DFT results

## ordered Cs₀.₅Rb₀.₅NpCuS₃ (Amm2)
TM results
largest local magnetic moment (spin contribution): 3.141 μB

## zinc blende ZnS (F-43m), platinum substitutional on zinc (Pt_Zn), substituted fraction x = 1/16
SevenNet-0 (machine-learned potential) results
substitutional energy: 1.5 eV

## Ni3CuAl2 (P4/mmm), neutral Ni vacancy (next to 4 Al, 4 Cu and 6 Ni), 24-atom cell
LAK results
remark: doubtful: the average over energy may be far from the value at the Fermi level itself, and can even change the other way
N(E) within ~0.4 eV of E_F: 0.448 states/eV per atom

## ordered Mg₀.₅Hg₀.₅Se (Pna2₁)
hybrid DFT (HSE06) results
calculated band-gap energy: 1.7 eV

## RhZn₈ (I4/mmm)
PET-MAD-S 1.6 (machine-learned potential) results
remark: doubtful: it relaxed to a cell whose proportions differ from the given one's by over 8%
bulk modulus: 99 GPa

## IrNi₅(10-10) (P-62m), film thickness 7.5 Å
DFT (LDA) results
remark: doubtful: it includes the strain energy of another functional's geometry
E_surf: 3.0 J m-2

## NiCo₂Ge₂(11-20) (P-6m2), film thickness 7.7 Å
DFT (r2SCAN) results
remark: not the ground state
E_surf: 1.4 J m-2

## Cu2Sn (P4/nmm), As substituting for Sn, 1 in 8
HISS results
N(E) within ~0.4 eV of E_F: 0.246 states/eV per atom

## LaSc₂Rh₉(100) (C2/m), film thickness 8.4 Å
DFT (PBEsol) results
E_surf: 2.0 J m-2

## SnGe2 (C2/m), (100) surface, 18.9 Å film, hydrogen-capped
DFT (r2SCAN) results
film thickness t between the outermost non-hydrogen atom centers: 16.67 Å
closest contact distance among atoms other than hydrogen: 2.442 Å

## MoGaO₄(110) (I4₁md), film thickness 6.9 Å
HSE03 results
net spin moment: 0.2 μB per atom

## Sn₂GeSi₁₁ (Cm), neutral vacant silicon site (Va_Si) (site 3 of 11), 42-atom supercell, elemental reference states
MACE-MPA-0 (machine-learned potential) results
E_f: 1.3 eV

## Co5Pt2 (C2/m)
EAM (force field) results
G_H: 54.35 GPa
Hill Young's modulus E_H: 149.5 GPa
Poisson's ratio (Voigt–Reuss–Hill average): 0.376
longitudinal wave speed c_L in a polycrystal: 4.490 km/s
aggregate shear-wave velocity V_S: 2.004 km/s
Debye temperature from elastic constants: 294.0 K

## CaZnSi₂N₄ (I-4), neutral vacant silicon site (Va_Si) (site 1 of 2), 40-atom supercell, elemental reference states
BLYP+D3 results
remark: doubtful: it includes the strain energy of another functional's geometry
E_f: 9.3 eV

## Ca₂AlO₄ (I4/mmm), cadmium substitutional on aluminum (Cd_Al), substituted fraction x = 1/5
hybrid DFT (HSE06) results
N(E) within ~0.4 eV of E_F: 0.342 states/eV per atom

## AlBN₂ (P3m1), silicon substitutional on boron (Si_B), substituted fraction x = 1/9
DFT (PBEsol) results
substitutional energy: 1.1 eV

## Al₂SbBi(110) (I-42d), film thickness 13.3 Å
TASK results
calculated direct gap E_g,dir: 1.867 eV

## BeHg₅Te₆ (Cm)
hybrid DFT (HSE06) results
calculated widest DOS gap near the Fermi level E_F: 0.473 eV
calculated energy of the lowest unoccupied state relative to the highest occupied state: 0.473 eV

## PtNiF₂ (R-3m)
hybrid DFT (HSE06) results
largest local magnetic moment (spin contribution): 1.758 μB

## ordered Hf₀.₂₅Zr₀.₇₅S₂ (R-3m), 2D sheet, number of layers: 2
rev-vdW-DF2 results
electron affinity χ: 5.6 eV

## CaPtAs(110) (Pmc2₁), film thickness 7.8 Å
DFT (PBEsol) results
E_vac − E_VBM: 3.4 eV

## RhTe₆I₃ (R-3c), ruthenium substitutional on rhodium (Ru_Rh), substituted fraction x = 1/4
MACE-MPA-0 (machine-learned potential) results
remark: doubtful: it includes the strain energy of another functional's geometry
substitutional energy: 0.6 eV

## ordered Al₀.₅Ga₁.₅Se₂Te₀.₅S₀.₅ (Pm)
PET-OMat-S+D3(BJ) (machine-learned potential) results
formation energy per atom: -0.6 eV/atom

## Ag2V2TiS6 (C2/m), (110) surface, 9.5 Å film
DFT (PBEsol) results
N(E) within ~0.2 eV of E_F: 0.377 states/eV per atom